DFT results

LiBa₂GeH (space group P2₁/m)
functional: r2SCAN+rVV10
size of the Ge NMR quadrupolar coupling CQ: 6.45 MHz
maximum germanium nuclear quadrupole resonance (NQR) frequency: 1.07 MHz
H-site Vzz: 0.105 ×10²¹ V/m²
H-site field-gradient asymmetry parameter: 0.48
size of the H NMR quadrupolar coupling CQ: 0.0072 MHz
maximum hydrogen nuclear quadrupole resonance (NQR) frequency: 0.0063 MHz